Simulation summary

With PBEsol on HSE06 geometries, we obtain for a Cd–Cd defect pair (CdGa–CdGa) in GaN (-1 charge state, S = 1/2, symmetry close to Cs) a net spin on all the Cd atoms of 0.07 electrons, a net spin on all the Ga atoms of 0.01 electrons and a net spin on all the N atoms of 0.92 electrons.